Calculated properties

formula, space group, system, functional, remark, result
"Pca2₁ HfO2 with 18.8% Ga on cation sites, compensated by vacancies on 4.69% of O sites", -, "σ = 0, Hf26Ga6O61 SQS (one configuration), homogeneous P reversal through Pbcm, O anions traversing the metal planes", r²SCAN+rVV10, -, anion switching displacement relative to the cations (mean) 0.883 Å; path-averaged effective charge of an anion -2.02 e
α-cristobalite SiO2 (101) with silanol number αOH = 4.9 nm⁻² (single silanols), -, "C atom (in C12H15Hf; bonded to H, 2 C and Hf; one of 8 alike) of the adsorbed product of the step O-Hf(MeCp)2(OMe)* → O-HfH(MeCp)2* + H2C=O (earlier: Hf(MeCp)2Me(OMe) binds at O-H and loses Me as CH4), surface coverage 0.61 nm⁻²", r²SCAN ΔSCF on r²SCAN+rVV10 geometries, not checked against measurements; the product may have lower forms, "core-level C 1s binding-energy shift (relative to C bonded to H, 2 C and Hf in gaseous Hf(MeCp)2Me(OMe), 1.42, 1.42 and 2.50 Å from its heavy neighbours) 0.45 eV; initial-state part of the C 1s shift (relative to C bonded to H, 2 C and Hf in gaseous Hf(MeCp)2Me(OMe), 1.42, 1.42 and 2.50 Å from its heavy neighbours) 0.93 eV; final-state (screening) part of the C 1s shift (relative to C bonded to H, 2 C and Hf in gaseous Hf(MeCp)2Me(OMe), 1.42, 1.42 and 2.50 Å from its heavy neighbours) -0.48 eV"
am-InGaZnO4, -, "Zn atom (bonded to 5 O; 2.88 Å from the defect) at interstitial H (charge -1; as a hydroxyl; nearest metals Zn at 2.4 Å, Zn at 2.4 Å, Zn at 2.4 Å, Zn at 2.9 Å and Zn at 3.0 Å)", HSE06 on r²SCAN geometries, "such values missed their lab check; a learned potential made the glass; metals trap two of the electrons, and in HSE06 such forms are almost never as stable as charge +1; includes a lasting rearrangement of the glass", ⁶⁷Zn C_Q -17.3 MHz
a-InGaZnO (In:Ga:Zn = 4:1:1), -, "Ga atom (bonded to 5 O at 1.87 to 2.00 Å), no defects, quench #3", LAK on r²SCAN geometries, such values missed their lab check; a learned potential made the glass, NQCC C_Q for Ga-71 14.5 MHz
amorphous In-Zn-O with In:Zn = 1:3, -, "In atom (neighbours O at 2.13, 2.17, 2.18, 2.19 and 2.24 Å; nearest metal Zn at 3.06 Å; 4.44 Å from the defect) at an O vacancy (charge +1; the missing O was bonded to 1 In and 3 Zn; nearest metals In at 1.9 Å, Zn at 2.0 Å, Zn at 2.1 Å, Zn at 2.3 Å and Zn at 3.4 Å)", HSE06 on r²SCAN geometries, not checked against measurements; a learned potential made the glass; it may ionize in a larger cell; this method's Ga and In couplings were 30 to 70% too small in two measured radicals; the isotropic part lacks core polarization; this form is never the stable one in HSE06, Fermi contact term for ¹¹⁵In 69.7 MHz; ¹¹⁵In A-tensor principal value (smallest by absolute value) 68.5 MHz; middle eigenvalue of the In-115 hyperfine matrix (ordered by magnitude) 68.9 MHz; ¹¹⁵In hyperfine coupling tensor principal component (largest in magnitude) 71.9 MHz
diamond cubic silicon, "Fd-3m, #227", "gold–hydrogen complex (Au(Si)–H(i)), N↑ − N↓ equivalent to 2 μB at q = 0 and 1 μB at q = -1", HSE06, the spin is unsure; such energies were too low in their lab check, "classical (Franck-Condon) emission energy for radiative electron capture at charge 0 0.34 eV; vertical electron photoionization energy of the defect in charge state -1 0.70 eV; vertical transition energy for radiative hole capture, initial charge state -1 0.44 eV; vertical absorption energy for exciting a valence band electron to the defect at charge 0 0.80 eV"
amorphous Al2O3 with 7.2×10¹⁴ OH/cm², -, "reaction O-H* + Mo(NtBu)2(NMe2)2 → O-Mo(NtBu)2(NMe2)* + HNMe2 (Mo(NtBu)2(NMe2)2 = bis(tert-butylimido)bis(dimethylamido)molybdenum) at a full inhibitor layer of bis(dimethylamino)dimethylsilane (bound by SiMe2(NMe2)2 + H* → SiC4H12N* + C2H7N; 1.8 per nm²), less one molecule per cell,, 1.11 nm² slab cell, gas phase at 10 Pa", transition-state theory on r²SCAN+rVV10, "not checked against measurements; from a constrained structure, not a true saddle; one patch of a glass that a learned potential made; the slab has a lower form; the top may be a constrained point on the way into the layer; with estimated vibrations", base-10 logarithm of the reverse rate coefficient in s⁻¹ at 250 °C 7.3; log10 of the reaction probability per surface collision at 250 °C -3.3
gas-phase dissociative ionization e⁻ + tBuBr → CH3CBrCH3 + CH3⁺ + 2 e⁻, -, parent molecule: tert-butyl bromide, CCSD(T)//ωB97X-D3(BJ), -, 0 K thermochemical limit for the reaction 13.55 eV
single Mo adatom on Mo(110) with 25% of the surface-layer atoms replaced by Pd, -, -, transition-state theory on PBEsol with r²SCAN+rVV10's prefactor, "not checked against measurements; the added element's arrangement is assumed; the prefactor is assumed, and may be tenfold off", surface exchange rate per path for the adatom at 25 °C 3.6e-05 s⁻¹; surface exchange rate per path for the adatom at 100 °C 0.092 s⁻¹; surface exchange rate per path for the adatom at 250 °C 720 s⁻¹; surface exchange rate per path for the adatom at 400 °C 100000 s⁻¹
YAG (YAG), "Ia-3d, #230", "substitutional silicon on the oxygen site, chemical potentials referenced to the elemental phases", HSE06, an unsure finite-size correction; not checked against measurements, "formation energy (charge +6, Fermi level at VBM) -9.69 eV"
acac adsorbed on Ru/Si-terminated CsCl-type RuSi(110), -, acac: acetylacetonate, rev-vdW-DF2, -, nearest surface Ru distance from adsorbate O 2.18 Å; nearest surface Ru distance from adsorbate C 2.24 Å; nearest surface Si distance from adsorbate O 1.74 Å; d_max(C-C) within the adsorbate 1.51 Å; longest carbon-oxygen bond length in the adsorbate 1.38 Å
gas-phase reaction LiEt → LiH + C2H4, -, -, CCSD(T)//PBE0-D3(BJ), not checked against measurements, ΔH_298K for the reaction 80.5 kJ/mol
the reaction HCl* + O* → OH* + Cl* on Ni/Si-terminated NiSi(111), -, -, r²SCAN+rVV10//rev-vdW-DF2, not checked against measurements, energy of reaction with all species adsorbed separately -1.57 eV
wurtzite AlN containing 16.7 at.% yttrium relative to total cations, -, "uniform switching path through layered-hexagonal, (0001) film, ε_biax = +1%, one quasirandom Al40Y8N48 cell", r²SCAN+rVV10, -, volume per cation site (TS) 21.10 Å³; axial ratio c/a at the transition state 1.412; theoretical band gap Eg (at the transition state) 2.50 eV
amorphous In-Zn-O with In:Zn = 1:2, -, "O atom (neighbours Zn at 1.90 Å (which has 4 O), In at 2.06 Å (5 O), In at 2.10 Å (5 O); H at 2.24 Å; 2.24 Å from the defect) at interstitial H (charge 0; as H on metal; nearest metals Zn at 2.2 Å, In at 2.5 Å, In at 2.6 Å, In at 2.9 Å and Zn at 3.0 Å)", HSE06 on r²SCAN geometries, a learned potential made the glass; the structure isn't a minimum in HSE06; this form is never the stable one in HSE06, s-channel spin population in the atom's projector augmented-wave sphere 0.007 electrons; p contribution to the atom's net spin in its projector augmented-wave (PAW) sphere 0.068 electrons
a-InGaZnO (In:Ga:Zn = 1:1:2), -, "Zn atom (bonded to 4 O; 2.26 Å from the defect) at an O vacancy (charge 0; the missing O was bonded to 1 In, 1 Ga and 2 Zn; nearest metals Zn at 1.6 Å, In at 1.9 Å, Zn at 2.3 Å, Ga at 2.5 Å and Zn at 3.2 Å)", r2SCAN, not checked against measurements; a learned potential made the glass; it may ionize in a larger cell; includes a lasting rearrangement of the glass; with the core hole its sign may differ, initial-state Zn 1s core-level shift (CLS) from the mean Zn binding energy in the defect-free film 0.13 eV; initial-state ΔBE(Zn 1s) vs. the same atom without the defect 0.33 eV
dissociation of an isolated GeOF molecule into GeO and F⁻ upon capture of a free electron, -, -, ωB97M-V//ωB97X-D3(BJ), not checked against measurements, 0 K thermochemical limit for the reaction -0.74 eV
VSi2, P6222, "free-standing 0.48 nm diameter [0001] nanowire, 9 atoms per repeat, as V3Si6", PBEsol on rescaled r²SCAN geometries, this method missed its lab check on elements' work functions; partly reconstructed from the ideal cut, electron work function 4.36 eV
hcp ruthenium, "P6_3/mmc, #194", rhodium substitutional, RPBE, the same calculation in PBEsol missed its lab check, lowest eigenvalue of the elastic dipole tensor (positive for lattice expansion) 0.4 eV; intermediate eigenvalue of the elastic dipole tensor (positive for lattice expansion) 0.4 eV; largest principal value of the elastic dipole tensor (positive for lattice expansion) 0.7 eV
"PH3 on GaN(0001), top Ga atoms three-quarters NH2-terminated and one-quarter NH3-terminated", -, "undissociated, 0.95 molecules/nm²", RPBE-D3//r²SCAN+rVV10, not checked against measurements; the slab has an unscreened polarization field, adsorption energy E_ads (negative = exothermic) -0.21 eV
polar orthorhombic (Pca21) HfO2, -, "(101) film, εxx = εyy = 0%, lowest unconstrained switching pathway found, 32 f.u. switched", HSE06 on r²SCAN+rVV10 geometries, not checked against measurements, polarisation switching barrier 69.5 meV per formula unit
H interstitial defect in amorphous In2O3, -, "simulation cell of 180 atoms, sample ID 7, Fermi level at the conduction band bottom, energies vs. ½H2", HISS, a learned potential made the glass; not checked against measurements; includes a lasting rearrangement of the glass, formation energy E_f at the most favorable site for OH with two neighboring trapped electrons at charge -1 0.18 eV
amorphous In-Ga-Zn oxide (In:Ga:Zn = 2:1:1), -, "In atom (bonded to 6 O; 2.95 Å from the defect) at interstitial H (charge -1; as a hydroxyl; nearest metals In at 2.6 Å, In at 2.6 Å, Ga at 2.6 Å, In at 3.0 Å and In at 3.1 Å)", HSE06 on r²SCAN geometries, "such values missed their lab check, which had only other elements; a learned potential made the glass; it may ionize in a larger cell; metals trap two of the electrons, and in HSE06 such forms are almost never as stable as charge +1; includes a lasting rearrangement of the glass", ¹¹⁵In C_Q -200 MHz
cyclo[CH2CH2CH2CHCHCH] adsorbed on Ir(111), -, -, rev-vdW-DF2, -, nearest surface Ir distance from adsorbate C 2.16 Å; d_max(C-C) within the adsorbate 1.52 Å
wurtzite AlN containing 33.3 at.% yttrium relative to total cations, -, "(0001) film, -3% biaxial strain, one Al32Y16N48 SQS, single-domain", LDA, not checked against measurements, "33 component of the piezoelectric stress tensor e 1.47 C/m²; 31 component of the piezoelectric stress tensor e -0.98 C/m²; 15 component of the piezoelectric stress tensor e -0.81 C/m²; clamped-film piezoelectric coefficient e31,f -1.73 C/m²"
anatase TiO2 with 1 Be for Ti and 2 Sb for Ti in 8 formula units, -, "lowest arrangement found, stress-free, space group P1", r²SCAN+rVV10, not checked against measurements, proportion of the valence band edge derived from oxygen states 0.95; Ti-projected weight of the conduction band edge 0.98
formation of the ReO⁺/Br⁻ ion pair in electron collisions with free ReOBr molecules, -, -, B2GP-PLYP-D3(BJ)//ωB97X-D3(BJ), not checked against measurements; a ground state's spin is unsure, 0 K thermochemical limit for the reaction 9.76 eV
perovskite SrTiO3:Ba (6 Ba_Sr per 8 f.u.), -, "SG Cm, 1 SQS, stress = 0, pseudocubic a ≤ b ≤ c", LDA, "not checked against measurements; the cell is polar, so this may be a frozen ferroelectric's response; omits the quantum motion that keeps real SrTiO3 non-polar; includes local shifts around the defects", ionic polarization calculated from formal charges 15.2 μC/cm²
missing oxygen atom in amorphous Ga-Zn oxide with an Ga-to-Zn atomic ratio of 5:1, -, "structure 7, 174 atoms per cell", HSE06, a learned potential made the glass; not checked against measurements, "Em (long-range, from the deepest site), q = +2 1.33 eV"
a C dangling bond (backed by three Si) near the interface of SiO2 on the polar faces of 4H-SiC (model 4), -, "1.0 Å into the 4H-SiC from interface 2, the C face, (000-1), of 4H-SiC against SiO2", HSE06, one site in one model, "total spin moment in charge state -1 0.00 μB; nearest-neighbor distance of the C atom, to Si, charge state -1 1.785 Å; partial charge of the carbon atom from intrinsic atomic orbitals, charge state -1 -1.20 e"
otherwise clean Ge(001)-(2×1) surface, -, "reaction C(CH3)3* → H* + CH2C(CH3)2(g) (β-hydride elimination; the group's β H atom goes to a surface Ge atom that is two bonds from its site) at the two atoms of one dimer (Ge-C(CH3)3 and Ge-H), cell cross-section 2.56 nm² parallel to the surface", r²SCAN+rVV10, not checked against measurements, "energy barrier 1.91 eV; energy barrier of the reverse surface reaction, from adsorbed products 1.10 eV"
the reaction cyclo[CH2CH2CH2CHCH]* → cyclo[CH2CH2CHCHCH]* + H* on Ni-terminated δ-Ni2Si(100) (axes b < a < c), -, -, harmonic transition-state theory on RPBE//rev-vdW-DF2, -, log10 of the rate constant of the forward reaction in s⁻¹ at 200 °C 3.7; log10 of the rate constant of the forward reaction in s⁻¹ at 300 °C 5.4; log10 of the rate constant of the forward reaction in s⁻¹ at 400 °C 6.6; log10 of the backward rate constant in site⁻¹ s⁻¹ at 300 °C and unit coverages 8.9; log10 of the reactive sticking probability at 300 °C -7.9